DFT results

Q: What does GGA-PBE give for La3Sn in I4/mmm?
A: The energy of formation is -0.4 eV/atom.

Task: estimate the r²SCAN result for Y2ScPd in Pnma.
Answer: energy of formation -0.4 eV/atom

Task: estimate the r²SCAN result for Ba3Al5 in P6_3/mmc.
Answer: net moment 0.0 μB/atom

Q: What does VASP (PBEsol) give for InP at strain ε = +0.6% (C content 4×10¹³ cm⁻³)?
A: The binding energy is 32.4 meV and the rms radius is 3.09 nm.

Task: estimate the r²SCAN result for silver tetrathioarsenate (Ag3AsS4) in Pmn2_1.
Answer: energy of formation -0.2 eV/atom

Q: What does r²SCAN give for ZnNiO3 in R-3?
A: The net moment is 0.0 μB/atom.

Q: What does HSE (33% exact exchange) defect energies in mass action give for SnS containing 10^18.6 Na atoms/cm³, grown at 400 °C and anion richness 1 (0 = anion-poor, 1 = anion-rich)?
A: The log10 of the holes per cm³ is 18.82, the log10 of the compensating charge per cm³ is 12.68, the log10 of the solubility per cm³ is 19.45 and the supersaturation is -0.206 eV.

Q: What does our DFT code (LDA) give for Bi in Ag at 320 °C and +1.5 GPa (remark: positive pressure is hydrostatic tension)?
A: The solute-vacancy binding energy is 0.424 eV, the attempt frequency is 2.00 THz and the log10 of the solute's D in cm²/s is -13.91.

Task: estimate the r²SCAN result for a (100)-oriented surface of Ca6GaAsO2 in Fm-3m.
Answer: surface energy 0.9 J/m2

Task: estimate the PBE barriers and bonds in kinetic Monte Carlo result for Au deposited on strained Pd(100) (ε = −2%) at 273 K with a flux of 0.0014 ML/s.
Answer: log10 of the islands per cm² 12.46 and seed left bare at 1 ML 2.77 %

Q: What does learned potential, on a structure that it relaxed and DFT didn't give for a (210)-oriented surface of LuIrGa in Pnma?
A: The adsorption energy of C by a learned potential, which relaxed the structure is 2.89 eV, the adsorption energy of O by a learned potential, which relaxed the structure is -1.03 eV and the adsorption energy of C less that of O by a learned potential, which relaxed the structure is 3.92 eV.

Q: What does our DFT code (PBEsol) give for Si: silicon with 1 Pt and 3 H added, in charge state +1, structure 5f8b08?
A: The energy from the start is -0.23 eV.